DFT results

compound	case	method	remark	infrared intensity (per cell, field normal to the surface) [km/mol]
clean Si(001)-2×1	band of the Si-H stretch of SiH bonded to three Si (one mode per cell) at the reacting site after the step SiH3CH3(g) → SiH2CH3* + H* (at neighbouring atoms of two dimers in one row (bare Si and bare Ge)), 2.4 nm² cell	PBEsol	not checked against measurements; the product may have lower forms	9.0
(101) surface of α-cristobalite SiO2 with 4.9 Q³ silanols/nm²	band of the rock of CH2 bonded to C and Si (mixed with the antisymmetric Si-O stretch of O bonded to C and Si; the higher in wavenumber of 2 such; one mode per cell) at the reacting site after the step O-H* + Si(nPr)(OMe)3 → O-Si(nPr)(OMe)2* + MeOH, 1.6 nm² per periodic cell	rev-vdW-DF2	not checked against measurements; the product may have lower forms	0.5